Calculated properties

1. I4/mmm In(110) on Pm-3m LaAlO3(100): r²SCAN+rVV10 with HSE06 band edges (remark: this method failed a lab check: a barrier's change between two metals on one substrate) barrier height ΦBn 1.43 eV, barrier height ΦBp 3.44 eV
2. VPt2/4H-SiC(0001): r²SCAN with HSE06 band edges (remark: this method failed its lab check) barrier height ΦBn 1.79 eV, barrier height ΦBp 1.34 eV
3. Ag/W interface: r²SCAN excess energy per unit interface area 2.114 J/m2, work of separation W_sep 2.344 J/m2
4. monoclinic ScNbO4(010)/tetragonal AgTaF6(001) junction: r²SCAN+rVV10 work of separation 0.87 J/m2, shortest distance across the interface 2.30 Å, dipole-induced potential shift at the interface 0.63 eV
5. Al0.75Ga0.25N/Al0.4375Ga0.5625N heterojunction, strained to Al0.4375Ga0.5625N (0001): HSE06 with spin–orbit coupling (remark: this method failed a lab check: barrier for holes) barrier height for holes going from Al0.75Ga0.25N to Al0.4375Ga0.5625N -0.168 eV
6. P6/mmm TaB2(0001) on R-3 In6WO12(0001): r²SCAN+rVV10 (remark: this method failed a lab check: work of separation) work of separation 2.86 J/m2
7. cubic Cu(100)/tetragonal SrWO4(001) junction: r²SCAN+rVV10 shortest distance across the interface 2.14 Å, dipole-induced potential shift at the interface 1.07 eV
8. Si0.5Ge0.5/Si heterojunction, strained to Si0.5Ge0.5 (001): HSE06 with spin–orbit coupling barrier height for electrons going from Si0.5Ge0.5 to Si -0.440 eV, barrier height for holes going from Si0.5Ge0.5 to Si 0.264 eV, theoretical band gap of Si0.5Ge0.5 0.968 eV, theoretical band gap of Si 0.793 eV [experiment: the interface of Si with Si0.5Ge0.5: conduction band offset 30 meV (Si0.5Ge0.5's edge is the higher, film, strained, on unstrained Si (y = 0), error 60 meV, in situ x-ray photoemission), valence band offset 240 meV (Si0.5Ge0.5's edge is the higher, film, strained, on Si0.75Ge0.25 buffer, error 60 meV, in situ x-ray photoemission)]
9. Pa-3 ZnSe2(100) on F-43m GaN(100): r²SCAN+rVV10 with HSE06 band edges barrier height for holes going from ZnSe2 to GaN 2.48 eV, barrier height for electrons going from GaN to ZnSe2 1.13 eV
10. Sc5Si3/Si(001), with interfacial S: r²SCAN with HSE06 band edges (remark: this method failed its lab check) barrier height ΦBn 0.21 eV, barrier height ΦBp 0.91 eV
11. cubic TaC(100)/cubic GaSb(100) junction: r²SCAN+rVV10 (remark: this method failed a lab check: work of separation) work of separation 1.23 J/m2
12. amorphous Sr0.6Ti0.4O1.4 on 4H-SiC: r²SCAN (remark: a learned potential made the glass) dielectric film density 3.907 g cm⁻³, ε_inf (insulator) 3.289